Computed values

Task: estimate the hybrid DFT (HSE06) result for HgAg2GeTe3S (P1) (remark: doubtful: it includes the strain energy of another functional's geometry).
Answer: ΔE_mix vs. I-4 Ag2HgGeTe4 and I-4 Ag2HgGeS4 17.12 meV atom⁻¹

Q: What does DFT (r2SCAN) give for a neutral missing oxygen atom (v_O) (site 1 of 2) in monoclinic CoPb2TeO6 (C2/m) (30-atom supercell)?
A: The total spin magnetic moment of the cell is 9 μB and the largest atomic spin magnetic moment is 2.616 μB.

Task: estimate the BEEF-vdW result for CdSn5Te5S (Cm) (remark: doubtful: the gap is so narrow that the bands may be inverted).
Answer: hole effective mass mh* harmonically averaged over directions 0.154 m_e

Q: What does DFT (r2SCAN) give for a (1 1 1)-oriented nickel surface (slab thickness = 12.0 Å)?
A: The DOS within ~0.2 eV of EF is 1.160 states/eV per atom, the spin polarization around the Fermi energy is -74.64 % and the largest atomic spin magnetic moment is 0.799 μB.

Q: What does DFT (PBEsol) give for lead replacing arsenic (Pb_As) in ZnPd7As2Te2 (I4/mmm) (on 1 of 4 sublattice sites)?
A: The energy of substitution is 0.79 eV.

Task: estimate the HSEsol result for vanadium replacing niobium (next to 6 Mo, 6 Nb and 2 W) in Mo5W2Nb5 (C2/m) (on 1 of 15 sublattice sites).
Answer: DOS within ~0.4 eV of EF 0.489 states/eV per atom

Task: estimate the DFT (r2SCAN) result for a neutral Ag vacancy (site 2 of 4) in Ag5In2Sn (Pmmm) (32-atom cell, from the pure elements).
Answer: formation enthalpy 0.03 eV

Task: estimate the hybrid DFT (HSE06) result for copper replacing nickel (Cu_Ni) (site 1 of 2) in Ni4CaO8 (R-3m) (on 1 of 8 sublattice sites).
Answer: total spin magnetic moment of the cell 5 μB and largest atomic spin magnetic moment 1.728 μB